DFT results

[r2SCAN meta-GGA] beryllium monohydride (BeH) (C2/m, no. 12): magnetic moment = 0.00 μB per atom
[DFT (PBEsol)] BaIr (P63/mmc): magnetic moment = 0.00 μB per atom